Formula & Symmetry & Method & Strongest Raman line [cm-1] & Strongest Raman line percent of area & Strongest Raman line efficiency [×10⁻⁹ per cm per sr] & Total Raman efficiency [×10⁻⁹ per cm per sr] & Mean electronic permittivity \\
\hline
Cd2HgMgS4 & I-42m & r2SCAN+rVV10 and r2SCAN & 53 & 44 & 490 & 1100 & 5.49 \\
CrO2F2 & P21/c & r2SCAN+rVV10 and r2SCAN & 1091 & 27 & 370 & 1300 & 3.03 \\